DFT results

Q: What does PET-OMat-S (machine-learned potential) give for tetragonal MgCd₄S₅ (I4̄)?
A: The shear modulus (Hill average) is 18.30 GPa, the Young's modulus (Hill average) is 49.30 GPa, the elastic constant C11 is 73.51 GPa, the elastic constant C12 is 41.00 GPa, the elastic constant C13 is 46.59 GPa and the elastic constant C33 is 67.89 GPa.

Task: estimate the TM result for a neutral Al-on-Pt antisite in Co2PtNiAl4 (R-3m) (32-atom cell).
Answer: density of states within about 0.4 eV of the Fermi level 0.380 states/eV per atom, spin polarisation near the Fermi level -10.14 % and largest spin moment on one atom 1.021 μB

Q: What does GGA-PBEsol give for a (101̄0)-oriented surface of trigonal PdNiSn₂ (P3̄m1) (10.4 Å thick)?
A: The surface energy is 1.17 J/m2.

Q: What does revTPSS give for a neutral Si monovacancy (V_Si) (next to 3 C) in rhombohedral Si₇C₄Ge₃ (R3) (42 atoms per supercell, pure elements as reference) (remark: doubtful: it includes the strain energy of another functional's geometry)?
A: The defect formation energy is 2.53 eV.

Task: estimate the r2SCAN+D3(BJ) result for an ultrathin sheet of monoclinic Sb₄SeTe₅ (P2/m) (1 layer thick).
Answer: electron affinity 4.25 eV

Task: estimate the LDA result for Ti4Fe3Pd (P4/mmm).
Answer: density of states within about 0.4 eV of the Fermi level 1.018 states/eV per atom, spin polarisation near the Fermi level 10.39 % and largest spin moment on one atom 0.459 μB

Q: What does HSEsol give for monoclinic Ag₃TeS₃ (P2₁/m)?
A: The calculated band gap is 0.00 eV.

Task: estimate the HISS result for rhombohedral CaBi₂S₄ (R3̄m).
Answer: mean electron mass 0.32 m_e